Simulation summary

compound, space group, theory, wavelength (dip in reflectance) [nm], reflectance (dip in reflectance) [%]
Ca5InZn4, "P4/mmm, tetragonal", r2SCAN meta-GGA, 630, 49